DFT results

FePd4 (I4/m, tetragonal) by EAM (force field) -> incompressibility 200 GPa
Ti2Ge (001) surface (P4/nmm, tetragonal), slab thickness = 14.2 Å by r2SCAN+SOC -> electron work function 3.7 eV
Cr2MoCo5 (Cmmm, orthorhombic) by PET-OMat-S (machine-learned potential) -> incompressibility 218 GPa
Sn2BiSbSe2S3 (Cm, monoclinic) by PET-OMAD-S+D3(BJ) (machine-learned potential) -> incompressibility 47 GPa
Cs3TlK4S4 (Pm, monoclinic) by PBEsol (remark: doubtful) -> average electron effective mass 1.55 m_0
Sn2NiF6 (P-3), (10-10) surface, 20.3 Å film by HSE03 -> magnetic moment per atom 0.2 μB/atom
CoPt2Ni4 (C2/m, monoclinic) by HSE06 -> magnetic moment per atom 0.9 μB/atom
Ti3CrC4 (R-3m, rhombohedral), neutral carbon vacancy defect (VC) (next to 3 Cr and 3 Ti), 32-atom supercell, referenced to the pure elements by HSE06 (remark: doubtful: it includes the strain energy of another functional's geometry) -> E_f -0.1 eV